Computed values

At the r2SCAN meta-GGA level, Na2Zn(PO4)(OH) [P2_1/c] (for T = 300 K) shows a median mean free path Λ of thermal energy carriers of 16 nm and a median τ of heat-carrying phonons of 6.0 ps.